DFT results

With harmonic transition-state theory on r2SCAN+rVV10//rev-vdW-DF2, we obtain for O2* dissociation to 2 O* on Ru(0001) pre-covered with 5.9 Cl atoms/nm² (slab cell with a surface area of 1.02 nm²) (remark: the same calculation in rev-vdW-DF2 missed its lab check on clean surfaces' barriers; any barrier to entering the layer is left out) a log10 of the reaction probability per collision from the gas (300 °C, if the layer doesn't block it) of 0.0.
With harmonic transition-state theory on RPBE//rev-vdW-DF2, we obtain for HCOOH* → COOH* + H* on Mo(110) precovered with 3.6 PF3/nm² (slab cell with a surface area of 1.12 nm²) (remark: any barrier to entering the layer is left out) a log10 of the reaction probability per collision from the gas (300 °C, if the layer doesn't block it) of -0.2.
With harmonic transition-state theory on optB88-vdW//rev-vdW-DF2, we obtain for the reaction Ir(EtCp)(chd)* → Ir(cyclo[C(CHCH3)CHCHCHCH])(chd)* + H* on Ir(211) precovered with 7.7 CO per nm² (1.82 nm² cell, chd: 1,3-cyclohexadiene) (remark: the same calculation in rev-vdW-DF2 missed its lab check on clean surfaces' barriers; the barrier may be far too high, as the path may not begin at the reactant's lowest pose; may be too fast, as any rise to the separated fragments isn't counted) a log10 of the reaction probability per collision from the gas (300 °C, if the layer doesn't block it) of -2.0.
With harmonic transition-state theory on RPBE//rev-vdW-DF2, we obtain for the reaction Rh(C2H4)2(acac)* → Rh(C2H4)2* + acac* on Rh(211) precovered with 5.6 Al per nm² (1.78 nm² cell, acac: acetylacetonate) (remark: may be too fast, as any rise to the separated fragments isn't counted) a log10 of the reaction probability per collision from the gas (300 °C) of -3.0.
Calculations on the reaction Ru(dmbd)(CO)3* → Ru(dmbd)(CO)2* + CO* on Al-terminated RuAl(100) precovered with 22.3 Ru per nm² (1.61 nm² cell, dmbd: 2,3-dimethylbutadiene) with harmonic transition-state theory on RPBE//rev-vdW-DF2 (remark: the search may have missed a lower arrangement of the layer; may be too fast, as any rise to the separated fragments isn't counted) yield a log10 of the reaction probability per collision from the gas (300 °C) of 0.0.
Calculations on the surface reaction Si3H8(ad) → SiH3SiHSiH3(ad) + H(ad) on the Si termination of C54-TiSi2(111) in the presence of 8.8 preadsorbed Br atoms per nm² (slab cell with a surface area of 1.36 nm²) with harmonic transition-state theory on optB88-vdW//rev-vdW-DF2 (remark: the same calculation in rev-vdW-DF2 missed its lab check on clean surfaces' barriers; the layer has a lower arrangement that the search missed; the surface itself rearranges; counts from the reactant's rearranged layer; the top may be too high, as its layer is in a higher form than the reactant's; the search may have missed a lower arrangement of the layer; may include a further rebuilding of the surface; the layer is metastable) yield a log10 of the reaction probability per collision from the gas (300 °C, if the layer doesn't block it) of -19.8.
With harmonic transition-state theory on rev-vdW-DF2, we obtain for the dissociation of adsorbed SiH2Cl2 into adsorbed SiHCl2 and H on the I-covered, Si-terminated NbSi2(10-12) surface (5.2 I nm⁻²) (slab cell with a surface area of 1.53 nm²) (remark: this method missed its lab check on clean surfaces' barriers; the layer rearranges into a higher form than its reference, and a lower one may exist; the barrier may be far too high, as the top wasn't joined to the reactant; any barrier to entering the layer is left out; no saddle, as the path falls straight to the products) a log10 of the reaction probability per collision from the gas (300 °C, if the layer doesn't block it) of -3.4.